Calculated properties

formula & case & functional & remark & mean ICOHP for F-Ti pairs where the added F binds to 1 Ti [eV] & avg. F-Ti bond order from ICOBI, added F on 1 Ti \\
\hline
a rearranged form of fluorinated rutile TiO2(110), with terminal F and bridging F, after adsorbing 1.7 HF per nm² & 1.15 nm² cell & r²SCAN+rVV10 & a rebuilt layer, which a real surface needn't reach; from a provisional projection; sensitive to the slab's thickness & -6.67 & 1.02 \\